DFT results

pristine copper (111) substrate, surface Cu atom (bonded to 9 Cu, and to C of the adsorbate; 0.1 Å above the adsorbate-free surface's top heavy atom; one of 3 alike) beside intact adsorbed ScCp3, surface coverage 1.14 nm⁻²
functional: r2SCAN ΔSCF on r2SCAN+rVV10 geometries
remark: its lab check passed, but had no case like this; partly dissociated, with a bond stretched by over 18%
EB(Cu 2p3/2) (EF = 0, calibrated to one experimental line): 932.71 eV
Cu 2p3/2 binding energy shift relative to the substrate peak: -0.10 eV
initial-state term of ΔEB(Cu 2p3/2) relative to the substrate line: -0.16 eV
final-state term of ΔEB(Cu 2p3/2) relative to the substrate peak: 0.06 eV